Within HSE06, CaPbSnTe3 (No. 107) is found to have a theoretical smallest direct gap of 1.05 eV.
Within r²SCAN, LaSeS (Pnma) is found to have a theoretical smallest direct gap of 1.24 eV.
Within HSE06, NaSi3As (No. 160) is found to have a theoretical smallest direct gap of 1.27 eV.
W3Si4O8S6 (C2/m) was studied in r²SCAN+rVV10, where its theoretical smallest direct gap equals 2.18 eV.
Within r²SCAN, Sr2LaGeN (No. 62) is found to have a theoretical smallest direct gap of 0.54 eV.
NaNi3O6 (C2/m) was studied in r²SCAN+U, where its theoretical smallest direct gap equals 0.94 eV.
barium diselenide (BaSe2) (No. 152) was studied in HSE06, where its theoretical smallest direct gap equals 1.32 eV.
zinc aluminate spinel was studied in r²SCAN, where its theoretical smallest direct gap equals 4.77 eV.
PbThTe3 (No. 70) was studied in r²SCAN, where its theoretical smallest direct gap equals 2.06 eV.
Zn4Si10O23F2 (No. 5) was studied in HSEsol, where its theoretical smallest direct gap equals 5.84 eV, its density equals 2.88 g/cc and its energy above the convex hull of competing phases equals 23 meV atom⁻¹.
Within HSE06, garnet Li3Y3Te2O12 is found to have a theoretical smallest direct gap of 5.58 eV, a theoretical energy gap including spin-orbit interaction of 5.58 eV, a density of 5.30 g/cc and an energy above the convex hull of competing phases of -35 meV atom⁻¹.
Within HSE06, BaPdF5 (No. 15) is found to have a theoretical smallest direct gap of 3.00 eV.
NaIn3Cl4 (No. 160) was studied in r²SCAN+rVV10, where its theoretical smallest direct gap equals 1.90 eV.
Ca2AlNbO6 (P21/c) was studied in HSE06, where its theoretical smallest direct gap equals 5.25 eV, its density equals 4.46 g/cc and its energy above the convex hull of competing phases equals -12 meV atom⁻¹.
Within HSE06, ordered Ga0.75Al0.25Sb (No. 215) is found to have a theoretical smallest direct gap of 1.09 eV.
Within HSE06, ordered Cd0.5Zn0.5Sb (No. 19) is found to have a theoretical smallest direct gap of 0.74 eV.
Within HSE06, zinc perrhenate (ZnRe2O8) (No. 164) is found to have a theoretical smallest direct gap of 5.51 eV.
Within r²SCAN, ZnAl2SnN4 (No. 121) is found to have a theoretical smallest direct gap of 2.06 eV.
Sm6CrO12 (No. 148) was studied in HSE06 (remark: 4f levels left out), where its theoretical smallest direct gap equals 1.84 eV.
LiSbTeSe (No. 160) was studied in r²SCAN, where its theoretical smallest direct gap equals 1.08 eV.
TlNbSe3 (P21/c) was studied in HSE06, where its theoretical smallest direct gap equals 0.67 eV.
MgZnGe2As4 (No. 17) was studied in HSE06, where its theoretical smallest direct gap equals 1.18 eV.
gold monosulfide (AuS) (No. 66) was studied in r²SCAN, where its theoretical smallest direct gap equals 1.41 eV.
LiIn4P3TeS (No. 160) was studied in HSE06, where its theoretical smallest direct gap equals 1.13 eV.